Computed values

Ti₅CN₄ (space group No. 87)
functional: PBE
lattice parameter a: 6.744 Å
unit cell dimension c: 4.267 Å

Rb-Fe-Bi compound RbFe₂Bi₂ (space group No. 139)
functional: PBEsol
lattice parameter a: 3.556 Å
unit cell dimension c: 19.27 Å

K2Sb2HfS6 (space group P-3), (10-10) surface, 5.9 Å film
functional: PBE
remark: doubtful: it includes the strain energy of another functional's geometry
E_surf: 0.41 J m-2

cotunnite (plumbous chloride), Au-on-Pb substitution (AuPb), 1 in 8
functional: PBEsol
lattice parameter a: 7.660 Å
b-axis lattice constant: 4.333 Å
unit cell dimension c: 9.268 Å
average nearest-neighbor distance at the 7-coordinate dopant site: 2.884 Å
per-atom volume change ΔV/V_0: 0.216 %

zinc monoxide, thin film exposing the (110) face, about 10 Å thick, with Mg for the outermost Zn
functional: PBE
EA: 3.79 eV

ceria (CeO2) (space group Fm-3m), (111) surface, 6.3 Å film
functional: PBEsol
calculated bandgap: 1.82 eV
measured: bulk CeO2 (cubic, Fm-3m): band gap 3.2 eV

PtNiSi (space group F-43m), (110) surface, 3.9 Å film
functional: LDA
remark: doubtful: it includes the strain energy of another functional's geometry
E_surf: 2.12 J m-2

SrZrBi2 (space group R-3m)
functional: PBEsol
DOS within ~0.2 eV of E_F: 0.269 states/eV per atom
average Fermi velocity: 5.686 10⁵ m/s